Calculated properties

ScCoNi (Imma) by r2SCAN → permittivity at 633 nm (ε1) -7.1, permittivity at 633 nm (ε2) 26
Ta12Cr (R-3m) by r2SCAN → permittivity at 633 nm (ε1) -3.0, permittivity at 633 nm (ε2) 34